Task: estimate the GW (G₀W₀@PBE) result for Sc2GaAlO6 (P-6m2, #187) (at 16 gigapascals).
Answer: theoretical direct band gap 6.136 eV

Q: What does PET-OMat-S+D3(BJ) (machine-learned potential) give for NaTaN2 (R-3m) (+1.5% biaxial strain in the (0001) plane)?
A: The cell volume per atom is 12.0 Å³/atom.

Task: estimate the PBE result for cubic STO (uniaxial [001] strain of +3%).
Answer: theoretical direct band gap 2.160 eV
In the lab, unstrained SrTiO3 (cubic perovskite, Pm-3m) shows a smallest direct gap of 3.75 eV (Γ-Γ).

Q: What does LDA give for hexagonal vanadium disilicide (ε_biax = -4.5% in the (10-10) plane, all other strains zero)?
A: The electronic density of states near the Fermi level (within about 0.2 eV) is 0.512 states/eV per atom, the strain energy per atom is 92.41 meV/atom and the direction-averaged in-plane stress σip (positive for tension) is -30.11 GPa.

Task: estimate the PBE result for AuGaGeTe4 (Ama2, #40).
Answer: cell volume per atom 32.5 Å³/atom

Q: What does WC give for titanium orthosilicate (TiSiO4) (Cmmm, #65)?
A: The hole effective mass mh* harmonically averaged over directions is 1.837 m_0.

Q: What does optB88-vdW give for CoCuInSb (Pmn21, #31) (-1.2% isotropic strain within the (001) plane)?
A: The electronic density of states near the Fermi level (within about 0.2 eV) is 0.647 states/eV per atom.

Task: estimate the rev-vdW-DF2 result for CrSbCl (P3m1, #156) (remark: not the ground state).
Answer: formation enthalpy -0.29 eV atom⁻¹

Task: estimate the HSE03 result for GeBiSb3Se7 (P3m1, #156) (remark: doubtful: the step to a band edge, which was taken from another method's bands, may not hold here).
Answer: theoretical direct band gap 0.402 eV

Q: What does PET-MAD-S 1.6 (machine-learned potential) give for Ag2GaAlS4 (Aem2, #39)?
A: The B0 is 59 GPa.

Q: What does vdW-DF-cx give for platinum (Pt) (Fm-3m, #225)?
A: The electronic density of states near the Fermi level (within about 0.2 eV) is 1.823 states/eV per atom, the average electron speed at the Fermi level is 4.195 10⁵ m/s, the polycrystalline shear modulus in the Voigt-Reuss-Hill approximation is 56.26 GPa, the aggregate Young's modulus Y (VRH) is 158.1 GPa, the single-crystal elastic constant C11 is 323.3 GPa and the single-crystal elastic constant C12 is 254.9 GPa.
When Pt (Fm-3m) is measured, the shear modulus is 64.2 GPa, the Young's modulus is 170 GPa (polycrystal, wire), the C11 is 347 GPa (cubic, single crystal, 298 K) and the C12 is 250.7 GPa (single crystal, 300 K).

Q: What does EAM (force field) give for Fe2CoPt3Ni2 (Pmmm, #47)?
A: The minimum optical phonon frequency ω_min at the Γ point (imaginary modes negative) is 82.43 cm-1.

Task: estimate the GLLB-SC result for Be2YN2Cl (P-6m2) (+0.8% biaxial strain in the (0001) plane) (remark: doubtful).
Answer: hole effective mass mh* harmonically averaged over directions 1.375 m_0

Q: What does PBE give for A15 vanadium-gallium (uniaxial [001] strain of +0.75%)?
A: The theoretical VBM–CBM gap is 0.00 eV.
In experiments on unstrained V3Ga (β, Cr3Si type, Pm-3n), the band gap is 0 eV (a metal, no gap).

Q: What does r²SCAN give for CsNO (Amm2, #38)?
A: The theoretical VBM–CBM gap is 0.00 eV.

Task: estimate the PBEsol result for RbAg3O2 (P-3m1, #164) (remark: doubtful: it includes the strain energy of another functional's geometry).
Answer: formation enthalpy -0.36 eV atom⁻¹